Calculated properties

We ran a learned potential on Y2In4O9 (space group P63cm) and found that its height above the crystal of the lowest other structure that a search finds, as a learned potential, and not DFT, relaxes both is -5 meV per atom.